{"compound": "TiNbN", "space_group": "P4/nmm", "system": "at the lattice parameters of ZrNbN", "method": "PET-OMat-S (machine-learned potential)", "G_VRH [GPa]": 56.49, "Hill Young's modulus EH [GPa]": 147.0, "elastic stiffness c11 [GPa]": 181.8, "elastic stiffness c12 [GPa]": 49.81, "elastic stiffness c13 [GPa]": 104.2, "elastic stiffness c33 [GPa]": 305.9}
{"compound": "Ga2CS", "space_group": "I-42d", "method": "MS2", "hole effective mass (harmonic mean over directions) [m0]": 0.324}
{"compound": "Cr3FeCo4", "space_group": "I4/mmm", "system": "biaxial ε∥ = -3%, (001) plane", "method": "r2SCAN", "remark": "doubtful", "computed bandgap [eV]": 0.00}
{"compound": "TiNbSb", "space_group": "I4mm", "method": "PET-OMat-S (machine-learned potential)", "volume [Å³/atom]": 18.8}
{"compound": "Sc2Zn", "space_group": "I4/mmm", "method": "MACE-MPA-0 (machine-learned potential)", "elastic stiffness c44 [GPa]": 52.74, "Poisson's ratio (Voigt–Reuss–Hill average)": 0.258, "polycrystalline longitudinal elastic wave velocity vl [km/s]": 4.688, "transverse sound velocity vt of the polycrystalline aggregate [km/s]": 2.678, "Debye temperature from elastic constants [K]": 321.0}
{"compound": "Ba2SrY3Ag3Al3", "space_group": "Imm2", "method": "PBEsol", "volume [Å³/atom]": 26.9}
{"compound": "CuAuSn", "space_group": "I4/mmm", "system": "+1.2% uniaxial strain along [100]", "method": "SevenNet-l3i5 (machine-learned potential)", "volume [Å³/atom]": 18.9}
{"compound": "Pd4Ag2ZnGa", "space_group": "P4/mmm", "system": "on the lattice of Pd4Ag2ZnHg", "method": "PET-MAD-S 1.6 (machine-learned potential)", "elastic stiffness c44 [GPa]": 46.62, "Poisson's ratio (Voigt–Reuss–Hill average)": 0.323, "polycrystalline longitudinal elastic wave velocity vl [km/s]": 3.691, "transverse sound velocity vt of the polycrystalline aggregate [km/s]": 1.888, "Debye temperature from elastic constants [K]": 249.8}
{"compound": "ZnCdTe2", "space_group": "P-4m2", "system": "uniaxial strain ε = -3% along [110]", "method": "r2SCAN", "strain averaged over the two transverse directions [%]": 1.158}
{"compound": "Zr7Mo", "space_group": "P4/mmm", "method": "PET-OMAD-S (machine-learned potential)", "E_form [eV/atom]": 0.06}
{"compound": "Mg2Zn3S4Te", "space_group": "R3m", "method": "PBEsol", "lowest ω_opt(Γ) (< 0 if imaginary) [cm-1]": 22.82, "absorption edge at α = 10 μm⁻¹ [eV]": 3.279, "optical reflectance for 589 nm light [%]": 21.91, "index of refraction at 589 nm": 2.758, "k at 589 nm": 0.068, "index of refraction at 193 nm": 2.140}
{"compound": "RbKInP", "space_group": "P6_3mc", "system": "at the lattice parameters of RbKNaP", "method": "HSE06", "⟨dNN⟩ [Å]": 3.247, "avg. NN distance at the In site (3 neighbors) [Å]": 3.110}
{"compound": "TiSn3S7Te", "space_group": "P3m1", "system": "+2.4% axial strain along [11-20] at fixed cross-section", "method": "MS0", "remark": "doubtful: the average over energy may be far from the value at the Fermi level itself, and can even change the other way", "density of electronic states g(E) within roughly 0.4 eV on either side of the Fermi level [states/eV per atom]": 0.269}
{"compound": "Ag3TaSSe3", "space_group": "R3m", "method": "PET-OMat-S (machine-learned potential)", "E_form [eV/atom]": -0.47}
{"compound": "Ag3In4", "space_group": "R-3m", "method": "r2SCAN", "remark": "doubtful: it includes the strain energy of another functional's geometry", "E_form [eV/atom]": 0.03}
{"compound": "CaPdCuGa2", "space_group": "I-4m2", "system": "pressurized to 5 GPa", "method": "PBEsol", "density of electronic states g(E) within roughly 0.2 eV on either side of the Fermi level [states/eV per atom]": 0.496}
{"compound": "stannic sulfide (SnS2)", "space_group": "Fd-3m", "method": "LDA", "hole effective mass (harmonic mean over directions) [m0]": 0.877}
{"compound": "bismuth cobaltate (BiCoO3)", "space_group": "R3m", "expt.": "BiCoO3 (tetragonal, P4mm): ordered moment 2.93 μB (for Co, 300 K)", "method": "MS-B86bl", "maximum atom-resolved spin moment [μ_B]": 0.001}
{"compound": "CaWMnP2", "space_group": "I-4m2", "system": "+2% uniaxial strain along [100]", "method": "PBEsol", "net magnetization [Bohr magnetons per atom]": 0.46}
{"compound": "Sc4AgNi2Li", "space_group": "R-3m", "method": "BLYP", "density of electronic states g(E) within roughly 0.2 eV on either side of the Fermi level [states/eV per atom]": 0.753}
{"compound": "titanium monosulphide (TiS)", "space_group": "P-6m2", "system": "pressurized to 8 GPa", "method": "HSE06", "computed bandgap [eV]": 0.00}
{"compound": "triniobium aluminide (Nb3Al)", "space_group": "P4/mmm", "method": "PET-OMat-S (machine-learned potential)", "volume [Å³/atom]": 17.7}
{"compound": "B7N3P3As", "space_group": "Imm2", "system": "uniaxial strain ε = +0.8% along [001]", "method": "r2SCAN", "unit cell dimension a [Å]": 2.970, "b lattice parameter [Å]": 2.978, "lattice parameter c [Å]": 29.60, "ρ_calc [g cm⁻³]": 3.622, "⟨dNN⟩ [Å]": 1.795, "shortest B nearest-neighbour distance [Å]": 1.700}
{"compound": "MnCo2Al5", "space_group": "I4/mmm", "method": "SOGGA", "volume [Å³/atom]": 12.7}